Computed values

In2Ga3BAs6 (space group Pmm2) / PET-MAD-S 1.6 (machine-learned potential) / isotropic shear modulus μ (Hill approximation) 39.54 GPa / Hill-averaged Young's modulus 99.40 GPa / Poisson's ratio (Hill) 0.257 / calculated Vickers hardness (empirical relation) 5.971 GPa / longitudinal sound speed in the polycrystalline material 4.710 km s⁻¹ / speed of sound (shear waves, polycrystal) 2.694 km s⁻¹